DFT results

Crystal & Space group & Theory & Result \\
\hline
BaSrIrSi & R3m, #160 & r2SCAN+rVV10 & average net Bader charge per Ba atom 0.94 e; average net Bader charge per Sr atom 0.80 e; average net Bader charge per Ir atom -2.02 e; average net Bader charge per Si atom 0.28 e \\
MgRuPtSn & Pmmm, #47 & DFT-r2SCAN & average net Bader charge per Mg atom 1.63 e; average net Bader charge per Ru atom -0.80 e; average net Bader charge per Pt atom -1.42 e; average net Bader charge per Sn atom 0.59 e \\
C12H28Cl2CuN4O2 & P-1, #2 & r2SCAN+rVV10 & average net Bader charge per N atom -1.10 e; average net Bader charge per H atom 0.08 e; average net Bader charge per Cu atom 1.04 e; average net Bader charge per C atom 0.38 e; average net Bader charge per O atom -1.12 e; average net Bader charge per Cl atom -0.69 e \\
Ba3CaPt & P41, #76 & DFT-r2SCAN & average net Bader charge per Ba atom 0.80 e; average net Bader charge per Ca atom -0.15 e; average net Bader charge per Pt atom -2.24 e \\
Pd6ZnAl & P4/mmm, #123 & DFT-r2SCAN & average net Bader charge per Pd atom -0.40 e; average net Bader charge per Zn atom 0.56 e; average net Bader charge per Al atom 1.81 e \\
LaRu2Sn2B & P4/mmm, #123 & DFT-r2SCAN & average net Bader charge per La atom 1.41 e; average net Bader charge per Ru atom -0.46 e; average net Bader charge per Sn atom -0.09 e; average net Bader charge per B atom -0.32 e \\
Pd2MnAl & P4/mmm, #123 & DFT-r2SCAN & average net Bader charge per Pd atom -1.33 e; average net Bader charge per Mn atom 0.77 e; average net Bader charge per Al atom 1.89 e \\
KVO(SO4)2 & P212121, #19 & DFT-r2SCAN & average net Bader charge per K atom 0.92 e; average net Bader charge per V atom 2.34 e; average net Bader charge per S atom 4.07 e; average net Bader charge per O atom -1.27 e \\
C2H7B7ClIP2 & P21/c, #14 & r2SCAN+rVV10 & average net Bader charge per C atom -1.80 e; average net Bader charge per H atom -0.39 e; average net Bader charge per B atom 0.91 e; average net Bader charge per P atom 0.49 e; average net Bader charge per I atom -0.33 e; average net Bader charge per Cl atom -0.73 e \\
VPd2Pt5 & Pbam, #55 & DFT-r2SCAN & average net Bader charge per V atom 1.43 e; average net Bader charge per Pd atom 0.00 e; average net Bader charge per Pt atom -0.29 e \\
Ag2Au8Ge & P4/mmm, #123 & DFT-r2SCAN & average net Bader charge per Ag atom 0.29 e; average net Bader charge per Au atom -0.15 e; average net Bader charge per Ge atom 0.60 e \\
AcOsSi2 & P21/m, #11 & DFT-r2SCAN & average net Bader charge per Ac atom 1.64 e; average net Bader charge per Os atom -1.54 e; average net Bader charge per Si atom -0.05 e \\
ZrSnTe & I4/mmm, #139 & DFT-r2SCAN & average net Bader charge per Zr atom 1.55 e; average net Bader charge per Sn atom -0.56 e; average net Bader charge per Te atom -0.99 e \\
CoPt4Cu & P4/mmm & DFT-r2SCAN & average net Bader charge per Co atom 0.64 e; average net Bader charge per Pt atom -0.26 e; average net Bader charge per Cu atom 0.41 e \\
aluminum monoselenide & R3m, #160 & r2SCAN+rVV10 & average net Bader charge per Se atom -1.49 e \\
CuCm2O4 & I4/mmm, #139 & r2SCAN+U & average net Bader charge per Cu atom 1.01 e; mean net atomic charge of curium from Bader analysis 2.10 e; average net Bader charge per O atom -1.30 e \\